First-principles data

Calculations on electrons in CuAlSeS (Cc) with r2SCAN + spin-orbit coupling yield a thermopower S with 1e+18 carriers/cm³ at 600 K of -389 μV/K, a thermopower S with 1e+19 carriers/cm³ at 600 K of -206 μV/K and a thermopower S with 1e+20 carriers/cm³ at 600 K of -114 μV/K.

Calculations on electrons in BaNiC2 (Amm2) with r2SCAN + spin-orbit coupling (remark: The undoped crystal's own electrons and holes change the coefficient by 10 μV/K or more up to 10¹⁸ per cm³ at 300 K, up to 10¹⁹ at 600 K and up to 10²⁰ at 900 K, and the second set's often at heavier doping and lower temperature too. Those values hang on the gap, and on giving electrons and holes the same relaxation time. r2SCAN usually makes a gap too narrow. HSE06 gives these bands a gap of 0.77 eV) yield a thermopower S with 1e+18 carriers/cm³ at 600 K of -102 μV/K, a thermopower S with 1e+19 carriers/cm³ at 600 K of -261 μV/K, a thermopower S with 1e+20 carriers/cm³ at 600 K of -334 μV/K and a thermopower S with 1e+21 carriers/cm³ at 600 K of -155 μV/K.

With HSE06 + spin-orbit coupling, we obtain for hole transport in Ga2P2Sr (R-3m, no. 166) a thermopower S with 1e+18 carriers/cm³ at 600 K of 375 μV/K, a thermopower S with 1e+19 carriers/cm³ at 600 K of 200 μV/K and a thermopower S with 1e+20 carriers/cm³ at 600 K of 70 μV/K.

With HSE06, we obtain for hole transport in Bi7O18Ta3 (C2/m, no. 12) a thermopower S with 1e+18 carriers/cm³ at 600 K of 658 μV/K, a thermopower S with 1e+19 carriers/cm³ at 600 K of 459 μV/K, a thermopower S with 1e+20 carriers/cm³ at 600 K of 261 μV/K and a thermopower S with 1e+21 carriers/cm³ at 600 K of 73 μV/K.

Calculations on n-type conduction in AsGePZn (Cc, no. 9) with r2SCAN + spin-orbit coupling yield a thermopower S with 1e+18 carriers/cm³ at 600 K of -572 μV/K, a thermopower S with 1e+19 carriers/cm³ at 600 K of -377 μV/K, a thermopower S with 1e+20 carriers/cm³ at 600 K of -207 μV/K and a thermopower S with 1e+21 carriers/cm³ at 600 K of -91 μV/K.

With r2SCAN + spin-orbit coupling, we obtain for hole transport in GePtSe4 (C2/m, no. 12) (remark: The undoped crystal's own electrons and holes change the coefficient by 10 μV/K or more up to 10¹⁸ per cm³ at 600 K and up to 10¹⁹ at 900 K, and the second set's often at heavier doping and lower temperature too. Those values hang on the gap, and on giving electrons and holes the same relaxation time. r2SCAN usually makes a gap too narrow. HSE06 gives these bands a gap of 0.94 eV) a thermopower S with 1e+18 carriers/cm³ at 600 K of 515 μV/K, a thermopower S with 1e+19 carriers/cm³ at 600 K of 353 μV/K, a thermopower S with 1e+20 carriers/cm³ at 600 K of 170 μV/K and a thermopower S with 1e+21 carriers/cm³ at 600 K of 58 μV/K.

Calculations on hole transport in GeMg4Sn (R-3m, no. 166) with r2SCAN + spin-orbit coupling (remark: The undoped crystal's own electrons and holes change the coefficient by 10 μV/K or more up to 10¹⁹ per cm³ at 300 K, up to 10¹⁹ at 600 K and up to 10²⁰ at 900 K, and the second set's often at heavier doping and lower temperature too. Those values, of which some even have their sign reversed, hang on the gap, and on giving electrons and holes the same relaxation time. r2SCAN usually makes a gap too narrow. HSE06 gives these bands a gap of 0.13 eV) yield a thermopower S with 1e+18 carriers/cm³ at 600 K of -51 μV/K, a thermopower S with 1e+19 carriers/cm³ at 600 K of 28 μV/K, a thermopower S with 1e+20 carriers/cm³ at 600 K of 156 μV/K and a thermopower S with 1e+21 carriers/cm³ at 600 K of 65 μV/K.

Calculations on n-type conduction in AlMg2N4Ta (Pmn21, no. 31) with r2SCAN + spin-orbit coupling yield a thermopower S with 1e+18 carriers/cm³ at 600 K of -602 μV/K, a thermopower S with 1e+19 carriers/cm³ at 600 K of -406 μV/K, a thermopower S with 1e+20 carriers/cm³ at 600 K of -222 μV/K and a thermopower S with 1e+21 carriers/cm³ at 600 K of -95 μV/K.